Simulation summary

BaMnSO$_{2}$ [P4/mmm] was studied in PET-OMat-S (machine-learned potential), where its modulus of rigidity (Hill average) equals 30.99 GPa, its E$_{Hill}$ equals 80.73 GPa, its max. Γ phonon freq. (computed cell) equals 347.6 1/cm, its isotropic Poisson ratio (VRH) equals 0.303, its longitudinal wave speed c$_{L}$ in a polycrystal equals 4.666 km/s and its polycrystalline transverse sound velocity equals 2.482 km/s. CuMn$_{7}$C$_{2}$ [P4/mmm] was studied in MACE-MPA-0 (machine-learned potential), where its modulus of rigidity (Hill average) equals 80.78 GPa, its E$_{Hill}$ equals 202.9 GPa, its C$_{11}$ equals 251.3 GPa, its C$_{12}$ equals 124.6 GPa, its C$_{13}$ equals 53.06 GPa and its C$_{33}$ equals 284.1 GPa.